{"compound": "am-InGaZnO₄", "system": "O atom (bonded to 3 In and 1 Zn; 3.52 Å from the defect) at interstitial H (charge -1; as H on metal; nearest metals In at 1.8 Å, In at 2.0 Å, Ga at 3.0 Å, Ga at 3.0 Å and In at 3.1 Å)", "method": "HSE06 on r2SCAN geometries", "remark": "such values missed their lab check; a learned potential made the glass; usually not the lowest form at this charge; includes a lasting rearrangement of the glass", "C_Q (e²qQ/h) of ¹⁷O [MHz]": 1.65}